First-principles data

Calculations on ScB2C2 (#127) with LDA yield a formation enthalpy of -0.45 eV per atom.

With GGA-PBEsol, we obtain for AlBN2 (#115) ([001], [100] shear strain component = +3%) a calculated electronic band gap of 2.42 eV.

With GGA-PBE, we obtain for TaSiN2 (#156) a DOS near EF (about ±0.2 eV) of 0.685 states/eV per atom and a mean Fermi velocity ⟨vF⟩ of 2.083 10⁵ m/s.

With GGA-PBEsol, we obtain for rock salt titanium monocarbide a c44 of 175.0 GPa, a Drude plasma energy ħω_p averaged over directions of 3.610 eV, a directionally averaged resistivity–mean free path product of 23.39 10⁻¹⁶ Ω m², a polycrystalline Poisson's ratio ν (Hill average) of 0.212, a longitudinal wave speed cL in a polycrystal of 10.20 km s⁻¹ and a shear sound speed (polycrystalline) of 6.164 km s⁻¹. Experiment gives it a C44 of 180.9 GPa (single crystal, 298 K), a Poisson's ratio of 0.182 (rock salt), a longitudinal speed of sound of 10.12 km/s (ceramic, ultrasonic pulse-echo) and a transverse speed of sound of 6.1 km/s (ceramic, 96% dense, pulse-echo ultrasonic).